Calculations on CaCu₂SiS₄ [I4̄2m] (-0.8% uniaxial strain parallel to [100]) with BLYP yield an energy relative to the unstrained cell of 0.198 meV/atom and a uniaxial stress, positive in tension of -0.348 GPa.
With rigid-ion Morse (force field), we obtain for delafossite ScCuO₂ [R3̄m] (-3.6% uniaxial strain parallel to [0001]) an energy relative to the unstrained cell of 25.93 meV/atom and a uniaxial stress, positive in tension of -18.17 GPa.
Calculations on Mg2CdZnO4 [P4mm] (-4.5% biaxial strain in the (001) plane, other dimensions held) with DFT (r2SCAN) yield an energy relative to the unstrained cell of 60.28 meV/atom and a mean in-plane stress, positive in tension of -22.27 GPa.
Calculations on Mg₂Zn₃Se₄Te [R3m] (-3.6% uniaxial strain parallel to [11̄00]) with r2SCAN+D3(BJ) yield an energy relative to the unstrained cell of 6.457 meV/atom and a uniaxial stress, positive in tension of -2.235 GPa.